When a surface Mo atom (bonded to 2 O and 10 Mo, and to O of the adsorbate; 1.1 Å below the adsorbate-free surface's top heavy atom) beside intact adsorbed MeOH on Mo(110) with one threefold-site O atom per two top-layer Mo atoms (2×1 periodicity) (coverage 0.89 per nm²) is calculated with RPBE ΔSCF on r2SCAN+rVV10 geometries, the core-level Mo 3d5/2 binding energy (from the Fermi level, calibrated to one measured line) is 228.32 eV and the core-level Mo 3d5/2 binding-energy shift (relative to the substrate's own line) is 0.42 eV.